1. ordered Hf0.5Zr0.5O2 [Pc, no. 7], gallium–hydrogen defect pair (Ga_Hf–H_i), -2 charge state, polar o-phase, Hf and Zr ordered on alternate (001) planes: r2SCAN meta-GGA (remark: such values missed their lab check, which had only other elements; the frozen core may make Hf's shifts 10 to 20% too large) initial-state Hf 4f binding-energy shift from the perfect crystal (one atom 2.6 Å from the defect's centre) -0.28 eV, initial-state Hf 4f binding-energy shift from the perfect crystal (one atom 3.7 Å from the defect's centre) -0.20 eV, initial-state Hf 4f binding-energy shift from the perfect crystal (one atom 4.5 Å from the defect's centre) -0.52 eV
2. baddeleyite-type hafnium(IV) oxide, fluorine–vacancy defect pair (F_O–Vac_O), defect charge -1, O sites with CN = 4 (host O–Hf 2.14–2.25 Å) and CN = 3 (host O–Hf 2.04–2.14 Å): r2SCAN meta-GGA (remark: such values missed their lab check, which had only other elements; the frozen core may make Hf's shifts 10 to 20% too large) initial-state Hf 4f binding-energy shift from the perfect crystal (one atom 1.2 Å from the defect's centre) -1.20 eV, initial-state Hf 4f binding-energy shift from the perfect crystal (one atom 2.4 Å from the defect's centre) -0.81 eV, initial-state Hf 4f binding-energy shift from the perfect crystal (one atom 2.6 Å from the defect's centre) -0.94 eV, initial-state Hf 4f binding-energy shift from the perfect crystal (one atom 3.0 Å from the defect's centre) 0.11 eV, initial-state Hf 4f binding-energy shift from the perfect crystal (one atom 3.5 Å from the defect's centre) 0.09 eV, initial-state Hf 4f binding-energy shift from the perfect crystal (one atom 3.7 Å from the defect's centre) -0.60 eV